DFT results

## Ta4Mo in R-3m, ε = +2.25% along [11-20], all other strain components zero
PBEsol results
density of electronic states g(E) within roughly 0.2 eV on either side of the Fermi level: 1.084 states/eV per atom
strain energy: 8.055 meV per atom
uniaxial stress σ (positive in tension): 6.512 GPa

## MgScCu4 in F-43m, +1% uniaxial deformation along [111]
PBEsol results
density of electronic states g(E) within roughly 0.2 eV on either side of the Fermi level: 0.531 states/eV per atom
strain energy: 0.828 meV per atom
uniaxial stress σ (positive in tension): 1.830 GPa

## Mg2AuAg in Fm-3m, starting from the Fm-3m structure
PBEsol results
density of electronic states g(E) within roughly 0.2 eV on either side of the Fermi level: 0.269 states/eV per atom
mean Fermi speed: 12.78 10⁵ m/s
unscreened plasma energy averaged over polarisation directions: 8.237 eV
ρ0λ averaged over transport directions: 9.479 10⁻¹⁶ Ω m²

## CaRhGa3 in I4mm
BEEF-vdW results
density of electronic states g(E) within roughly 0.2 eV on either side of the Fermi level: 0.532 states/eV per atom

## Hf2TaC3 in I4/mmm
HSE06 results
density of electronic states g(E) within roughly 0.2 eV on either side of the Fermi level: 0.166 states/eV per atom

## CdB in R-3m
r2SCAN results
density of electronic states g(E) within roughly 0.2 eV on either side of the Fermi level: 0.285 states/eV per atom
mean Fermi speed: 9.434 10⁵ m/s

## PtCu in Cmcm
PBEsol results
density of electronic states g(E) within roughly 0.2 eV on either side of the Fermi level: 0.830 states/eV per atom
mean Fermi speed: 3.417 10⁵ m/s
unscreened plasma energy averaged over polarisation directions: 5.684 eV
ρ0λ averaged over transport directions: 8.168 10⁻¹⁶ Ω m²

## PtBiTe in Pmn21
PBEsol results
density of electronic states g(E) within roughly 0.2 eV on either side of the Fermi level: 0.519 states/eV per atom
Voigt–Reuss–Hill shear modulus: 28.32 GPa
Hill Young's modulus EH: 77.41 GPa
Poisson's ratio (Voigt–Reuss–Hill average): 0.367
longitudinal wave speed cL in a polycrystal: 3.436 km s⁻¹
isotropic aggregate VS: 1.576 km s⁻¹

## GeSi in Iba2
HSE06 results
density of electronic states g(E) within roughly 0.2 eV on either side of the Fermi level: 0.028 states/eV per atom

## NiCuAl2 in P4/mmm, on the lattice of NiPtAl2
BEEF-vdW results
density of electronic states g(E) within roughly 0.2 eV on either side of the Fermi level: 0.253 states/eV per atom
mean Fermi speed: 9.096 10⁵ m/s
highest spin moment of any atom: 0.000 Bohr magnetons

## ZnLi3 in Pm-3m
r2SCAN results
density of electronic states g(E) within roughly 0.2 eV on either side of the Fermi level: 0.379 states/eV per atom
mean Fermi speed: 8.328 10⁵ m/s

## NbMoCN in P-6m2
WC results
density of electronic states g(E) within roughly 0.2 eV on either side of the Fermi level: 0.328 states/eV per atom

## BaTi2N3 in Immm, fixed CaTi2N3 cell
r²SCAN+SOC results
density of electronic states g(E) within roughly 0.2 eV on either side of the Fermi level: 0.276 states/eV per atom

## Pt3Ni2Au in P4/mmm, at 2.5 GPa
LDA results
density of electronic states g(E) within roughly 0.2 eV on either side of the Fermi level: 1.504 states/eV per atom
electron spin polarization in an energy window around EF: -20.54 %
highest spin moment of any atom: 0.476 Bohr magnetons

## Mg2ScAu in F-43m
r²SCAN+SOC results
density of electronic states g(E) within roughly 0.2 eV on either side of the Fermi level: 0.448 states/eV per atom
mean Fermi speed: 3.664 10⁵ m/s

## AuCu3Zn4 in P4/mmm
SG4 results
density of electronic states g(E) within roughly 0.2 eV on either side of the Fermi level: 0.251 states/eV per atom